Computed values

[DFT-PBEsol] B2 ScAg (Pm-3m), (110) surface, 12.0 Å film: E_surf = 1.30 J m⁻²
[DFT-PBEsol] epsilon-Fe (0001) surface, t_film = 9.6 Å (remark: doubtful): E_surf = 3.34 J m⁻² [observed: Fe (δ, Im-3m): mean surface energy 2.08 J/m² (solid at melting point)]
[DFT-PBE] SnO2 (0001) surface (P3121), t_film = 10.4 Å: E_surf = 0.64 J m⁻²
[DFT-r2SCAN] Hf2TaC3 (10-10) surface (P-3m1), t_film = 11.1 Å (remark: doubtful: it includes the strain energy of another functional's geometry): E_surf = 3.85 J m⁻²
[DFT-PBE] Nb2RhGa (110) surface (Pmmm), t_film = 6.9 Å (remark: doubtful: it includes the strain energy of another functional's geometry): E_surf = 1.68 J m⁻²
[DFT-PBEsol] B2 SiCo (110) surface, t_film = 17.7 Å (remark: doubtful: it includes the strain energy of another functional's geometry): E_surf = 1.24 J m⁻²
[DFT-r2SCAN] Al3As2Sb (11-20) surface (P3m1), t_film = 4.1 Å: E_surf = 0.58 J m⁻²
[DFT (LDA)] fluorite-type CoSi2 (Fm-3m), (111) surface, 12.3 Å film (remark: doubtful: it includes the strain energy of another functional's geometry): E_surf = 1.79 J m⁻²